r²SCAN gives an O atom (bonded to 3 Ga and 1 Zn; 3.26 Å from the defect) at interstitial H (charge -1; as H on metal; nearest metals Ga at 1.6 Å, Ga at 2.4 Å, Ga at 2.9 Å, Ga at 3.0 Å and Zn at 3.1 Å) in Ga-Zn-O in the amorphous phase (Ga:Zn at. ratio 5:1) (remark: such values missed their lab check; a learned potential made the glass; usually not the lowest form at this charge; the sign means little, as η is near 1) a C_Q(¹⁷O) of -1.24 MHz and a η (EFG) of 0.92.